Formula & Case & Method & Remark & Bond length N-C [Å] & Bond length N-Hf [Å] & Bond length N-Hf (to the surface) [Å] & Height above the adsorbate-free surface's top heavy atom [Å] \\
\hline
hydroxyl-covered monoclinic HfO2(001) with a bridging OH density of 7.6 × 10¹⁴ cm⁻² & N atom (in C7H12HfNO; bonded to 2 C and Hf, and to Hf of the surface) of the adsorbed product of the step O-Hf(C5H5)(NMe2)2* + H2O → O-Hf(C5H5)(NMe2)(OH)* + HNMe2 (earlier: HfCp(NMe2)3 binds at O-H and loses NMe2 as HNMe2), coverage = 0.95/nm2 & r²SCAN+rVV10 & the product may have lower forms & 1.46 & 2.40 & 2.42 & 1.3 \\